First-principles data

* Cu2AlBS4 (#82), tin replacing aluminum, 1 in 4: N12 calculated largest eigenvalue gap in the neighborhood of the Fermi level 0.917 eV, calculated energy gap between occupied and unoccupied states 0.000 eV
* RuPdGa2 (#225): MS0 electronic DOS in a window of about ±0.4 eV centered on the Fermi energy 0.425 states/eV per atom
* MgZnS2 (#31), (100) surface, 11.7 Å film: PBEsol electron affinity (EA) 3.34 eV
* CrFeSi (#216), indium replacing silicon, 1 in 16: r2SCAN a-axis lattice constant 5.338 Å, average distance from the dopant site to its 4 nearest neighbors 2.463 Å, change in cell volume per atom 1.506 %
* RbAgF2 (#166): r2SCAN a-axis lattice constant 4.032 Å, lattice constant c 21.07 Å
* Sc2Hf2Pd9Pt3 (#139): MACE-MPA-0 (machine-learned potential) compression modulus 185 GPa
* Ca2Zn7Al (#115), neutral native calcium interstitial, 30-atom cell: PBEsol electronic DOS in a window of about ±0.4 eV centered on the Fermi energy 0.416 states/eV per atom
* AlN (#216): HISS calculated largest eigenvalue gap in the neighborhood of the Fermi level 5.324 eV, calculated energy gap between occupied and unoccupied states 5.324 eV; vs measured: band gap 5.4 eV (zincblende, 0 K)
* Heusler FeCo2Ge (Fm-3m), Cr substituting for Fe, 1 in 8: r2SCAN electronic DOS in a window of about ±0.4 eV centered on the Fermi energy 0.210 states/eV per atom, electron spin polarization in an energy window around E_F 64.66 %, total magnetic moment per cell 46 μB, largest single-site spin moment (m_max) 3.111 μB
* Mo5Ge3C (#193), lead replacing molybdenum (8-fold site), 1 in 20: HISS electronic DOS in a window of about ±0.4 eV centered on the Fermi energy 0.500 states/eV per atom
* HfTi2Ga2 (#127), (100) surface, 14.4 Å film: WC electronic DOS in a window of about ±0.2 eV centered on the Fermi energy 1.170 states/eV per atom
* Mg2La3In (#123), (101) surface, 14.8 Å film: PBEsol work function Φ 2.95 eV